First-principles data

formula	symmetry	system	functional	remark	result
GdPdAl	P-62m	(10-10) surface, 6.2 Å film	GGA-PBEsol	-	surface energy per unit area 1.42 J m-2
Cs2ZrCl4Br2	C2/m, #12	-	GGA-PBEsol	without LO-TO splitting	highest Γ-point phonon frequency 298 cm⁻¹
Ba4GeBr4	C2/m	neutral Ge-on-Br antisite (5-fold site), 27-atom cell	PBE0-1/3	doubtful	computed widest DOS gap near the Fermi level E_F 1.534 eV; computed occupied-unoccupied gap 1.534 eV; total spin moment per cell 3 Bohr magnetons
Ag4CuIn(11-20)	P3m1, #156	film 7.3 angstroms in thickness	HSE12	-	average DOS within approximately ±0.2 eV of the Fermi level 0.279 states/eV per atom
Ag2S(0 0 1)	P2_12_12_1, #19	film 3.5 angstroms in thickness	r2SCAN meta-GGA	-	ionization potential (IP) 4.61 eV
ordered In0.75Al0.25As	Pm, #6	v_As[0] (site 2 of 8), 32-site supercell, all Δμ = 0 relative to the elemental phases	PET-OMAD-S+D3(BJ) (machine-learned potential)	-	defect formation energy 1.91 eV
Sr2LuNbO6 double perovskite	-	v_Sr[0], cell size N_atoms = 40	HSE06 hybrid DFT	-	computed widest DOS gap near the Fermi level E_F 4.004 eV; computed occupied-unoccupied gap 0.222 eV; total spin moment per cell 2 Bohr magnetons; largest on-site spin moment 0.388 Bohr magnetons
RaMn2O3	C2/m, #12	F_i[0], 36-site supercell, all Δμ = 0 relative to the elemental phases	HSE06 hybrid DFT	-	defect formation energy -2.45 eV
Sr2Nb2O7	C2/m, #12	v_O[0] (2-fold site), 33-site supercell, all Δμ = 0 relative to the elemental phases	SevenNet-l3i5 (machine-learned potential)	-	defect formation energy 5.88 eV
WAl5	P6_322, #182	Hg_Al (site 1 of 3), sublattice concentration 1/30	r2SCAN meta-GGA	-	substitution energy E_sub 2.02 eV
AuAg(0 0 1)	Pmma, #51	film 20.0 angstroms in thickness	HSE06 hybrid DFT	doubtful	work function Φ 4.81 eV
Hf2IrAl3	R-3m, #166	v_Hf[0], cell size N_atoms = 24	r2SCAN meta-GGA	-	mean outward displacement of first-shell atoms from the defect site 0.003 angstrom; max. displacement of host atoms 0.129 angstrom
SrMgAu5	I-4m2, #119	-	r2SCAN meta-GGA	-	unit-cell edge length a 7.225 angstrom; unit-cell parameter c 5.413 angstrom; D_calc 12.89 g cm⁻³; average nearest-neighbor distance 2.835 angstrom; shortest interatomic distance 2.707 angstrom
FeAu4Zn3	P4/mmm, #123	-	PBEsol+DMFT	-	largest lasting magnetic moment of any d shell in the paramagnetic regime 2.664 Bohr magnetons; largest unscreened (instantaneous) d-shell local moment 2.791 Bohr magnetons
CuNiCo6Al4	I4/mmm	-	r2SCAN meta-GGA	doubtful	Hill shear modulus 91.85 GPa; E_VRH 233.8 GPa; highest zone-center phonon frequency of the computed cell 394.9 cm⁻¹; Poisson's ratio (Hill) 0.273; polycrystalline P-wave velocity 6.420 km/s; polycrystalline transverse sound velocity 3.588 km/s
YSnSe2O	P4/nmm, #129	v_Se[0] (4-fold site), 30-site supercell, all Δμ = 0 relative to the elemental phases	DFT-LDA	doubtful: it includes the strain energy of another functional's geometry	defect formation energy 1.31 eV